{"formula": "HgZn2F6", "sg": "Pbcn", "xc": "HSE", "computed energy band gap [eV]": 4.31}